Formula  Symmetry  Functional  Average electron effective mass [m_e]
Mg2CdHgTe4  I-4  GLLB-SC  0.16